transition-state theory on optB88-vdW//r2SCAN+rVV10 gives the reaction [C4H12NSi]* + Ru(PhEt)(Et-chd) → [C4H12NSi]Ru(PhEt)* + Et-chd (Ru(PhEt)(Et-chd) = (1-ethyl-1,4-cyclohexadiene)(ethylbenzene)ruthenium) at a full inhibitor layer of bis(dimethylamino)dimethylsilane (bound by SiMe2(NMe2)2 + H* → SiC4H12N* + C2H7N; 0.7 per nm²) on amorphous SiO₂ with a methylated surface, used as a model of SiOCH, having 2.8 Si-CH₃ and 1.4 OH per square nanometer (1.45 nm² slab cell, gas phase at 10 Pa) (remark: not checked against measurements; from a constrained structure, not a true saddle; one patch of a glass that a learned potential made; other bonds change too; the slab may have a lower form; with estimated vibrations) a log10 of the site-normalised net rate (s⁻¹) at 150 °C, parallel reactions not considered of -25.6, a log10 of the site-normalised net rate (s⁻¹) at 250 °C, parallel reactions not considered of -21.2 and a log10 of the site-normalised net rate (s⁻¹) at 350 °C, parallel reactions not considered of -18.2. HSE06 on r2SCAN geometries gives interstitial H (charge 0; as H on metal; nearest metals Zn at 1.8 Å, Zn at 1.8 Å, In at 2.7 Å, Ga at 2.9 Å and In at 3.1 Å) in low-density amorphous structure of InGaZnO₄ at 4.75 grams per cubic centimetre (remark: not checked against measurements; a learned potential made the glass; the structure isn't a minimum in HSE06; this form is never the stable one in HSE06) an rms width of the whole ESR spectrum from In, Ga and H hyperfine coupling of 16.9 mT, an RMS field spread σB of the whole In, Ga and H EPR hyperfine pattern about its center of gravity (largest single-nucleus contribution excluded) of 7.6 mT and a spin PR (fraction of the ~170-atom supercell) of 0.042.